At the r²SCAN level, Au₂InGa₂ [P6₃/mmc, no. 194] (at the r2SCAN equilibrium geometry) shows a mean Fermi velocity v_F of 10.9 ×10⁵ m/s.
According to r²SCAN with spin–orbit coupling, WRh3 [P63/mmc] (r2SCAN structure) has a mean Fermi velocity v_F of 4.09 ×10⁵ m/s.